First-principles data

According to r2SCAN meta-GGA, interstitial Pd at the Lomer edge dislocation in Si in Fd-3m (Burgers vector 1/2⟨110⟩, line along ⟨110⟩, glide plane (001), core structure: 5/7 ring, one defect per 15.4 Å of line) (remark: the crystal between the cell's cores is strongly sheared) has a shortest bond length of Pd at the dislocation core in the 0 charge state of 2.38 angstrom, a Loewdin partial charge of the palladium atom at the dislocation core, for overall defect charge 0 of 0.35 e, a lowest-energy site to core center distance (q = 0) of 2.5 angstrom and a ΔV/V (Voronoi) of its most favorable site in the clean core (q = 0) of 12.8 %. According to DFT (PBEsol), substitutional Pd on the Au site at the 1/2⟨110⟩ 60° dislocation in Au in Fm-3m (b = 1/2⟨110⟩, ξ ∥ ⟨110⟩, (111) glide plane, defect repeated periodically every 8.7 Å along the line) has a Pd nearest-neighbour distance at the dislocation core of 2.79 angstrom, a Loewdin partial charge of the palladium atom at the dislocation core of -0.07 e, a distance r from the core center, most stable site of 5.5 angstrom and a Voronoi excess volume of its most favourable core site before segregation of -0.7 %.